anatase titanium(IV) oxide, interstitial Ta
functional: r²SCAN
nearest-neighbour Ta–O distance, charge state +5: 1.86 Å
nearest-neighbour Ta–O distance, charge state +3: 2.00 Å

YAG (yttrium aluminium garnet), interstitial Ta
functional: r²SCAN
nearest-neighbour Ta–O distance, charge state +5: 1.85 Å
nearest-neighbour Ta–O distance, charge state +4: 1.86 Å
nearest-neighbour Ta–O distance, charge state +3: 1.94 Å
nearest-neighbour Ta–O distance, charge state +2: 1.89 Å
nearest-neighbour Ta–O distance, charge state -1: 2.16 Å

monoclinic HfO2 in P21/c, Ta on Hf's site
functional: DD-RSH-CAM
nearest-neighbour Ta–O distance, charge state -3: 2.01 Å
Ta displacement from the ideal lattice site, charge state -3: 0.48 Å

orthorhombic lead(II) zirconate, Ta at the Pb position, 4h site, CN = 8 (O), d_avg = 2.73 Å
functional: r²SCAN
remark: this charge state isn't settled
nearest-neighbour Ta–O distance, charge state +3: 1.95 Å
Ta displacement from the ideal lattice site, charge state +3: 0.49 Å
nearest-neighbour Ta–O distance, charge state +2: 1.98 Å
Ta displacement from the ideal lattice site, charge state +2: 0.53 Å
nearest-neighbour Ta–O distance, charge state +1: 1.95 Å
Ta displacement from the ideal lattice site, charge state +1: 1.32 Å

hexagonal germanium(IV) oxide, Ta at the Ge position
functional: HSE
nearest-neighbour Ta–O distance, charge state +1: 1.83 Å
Ta displacement from the ideal lattice site, charge state +1: 0.06 Å
nearest-neighbour Ta–O distance, charge state -1: 1.87 Å
Ta displacement from the ideal lattice site, charge state -1: 0.42 Å

α-Al2O3 in R-3c, Ta on Al's site
functional: DD-RSH-CAM
nearest-neighbour Ta–O distance, charge state -1: 2.11 Å
Ta displacement from the ideal lattice site, charge state -1: 0.03 Å
nearest-neighbour Ta–O distance, charge state -2: 2.11 Å
Ta displacement from the ideal lattice site, charge state -2: 0.17 Å
nearest-neighbour Ta–O distance, charge state -4: 2.13 Å
Ta displacement from the ideal lattice site, charge state -4: 0.41 Å

rhombohedral lithium metaniobate in R3c, no. 161, interstitial Ta
functional: r²SCAN
nearest-neighbour Ta–O distance, charge state +4: 1.92 Å
nearest-neighbour Ta–O distance, charge state +3: 2.01 Å

orthorhombic ordered Hf0.5Zr0.5O2 in Cmmm, no. 65, Ta at the Hf position
functional: DD-RSH-CAM
nearest-neighbour Ta–O distance, charge state +1: 1.99 Å
Ta displacement from the ideal lattice site, charge state +1: 0.01 Å
nearest-neighbour Ta–O distance, charge state 0: 2.02 Å
Ta displacement from the ideal lattice site, charge state 0: 0.00 Å
nearest-neighbour Ta–O distance, charge state -1: 2.11 Å
Ta displacement from the ideal lattice site, charge state -1: 0.00 Å